Calculated properties

crystal & space group & method & remark & ΔH$_{mix}$ relative to InGa$_{3}$O$_{6}$ (R3) and InAl$_{3}$O$_{6}$ (R3) [meV per atom] \\
\hline
rhombohedral Al$_{2}$GaInO$_{6}$ & R3 & SCAN & doubtful: it includes the strain energy of another functional's geometry & -1.097 \\
rhombohedral AlGa$_{2}$InO$_{6}$ & R3 & PBE+D3(BJ) & doubtful: it includes the strain energy of another functional's geometry & 2.733 \\